First-principles data

| crystal | space group | functional | result |
|---|---|---|---|
| Ba2Pd3In6 | P-62m | DFT (r2SCAN) | resistivity times mean free path along worst axis 25.7 ×10⁻¹⁶ Ω m² |
| TlNa₆Cl₈ | Fm3̄m, no. 225 | r2SCAN+rVV10 shifted to the HSE06 gap | refractive index at long wavelengths 2.00; electronic permittivity 3.99; refractive index at 589 nm 1.71; onset of direct absorption at 1 per μm 1.02 eV; computed onset above band gap 0.32 eV; onset of direct absorption at 10 per μm 1.02 eV |
| RhPdBi2 | P-3m1 | DFT (r2SCAN) | nearest neighbours (Rh–Bi) 2.79 Å; nearest neighbours (Rh–Pd) 2.83 Å |
| AuNb₄C₂Se | P6̄m2, no. 187 | DFT (r2SCAN) | electrons per atom (filled shells, Se 4p) 4.4; band centre from the Fermi level (filled shells, Se 4p) -5.37 eV |
| CeYBiO2 | I4mm | DFT (r2SCAN) | magnetisation 0.085 T; spin polarisation at Fermi level 69 % |
| Ga₂Mn₃TiC₂ | P3m1, no. 156 | DFT (r2SCAN) | site moments (Ti) 0.15 μB |
| NbTaZnO₆ | P2₁2₁2, no. 18 | DFT (r2SCAN) | bulk over shear modulus 2.30; longitudinal sound speed 6.03 km/s; transverse sound speed 3.17 km/s; mean sound speed 3.54 km/s; Debye temperature 469 K; minimum lattice thermal conductivity 1.4 W/(m K) |
| Co₂Fe | P4/mmm, no. 123 | DFT (r2SCAN) | magnetisation 2.29 T; spin polarisation at Fermi level -63 % |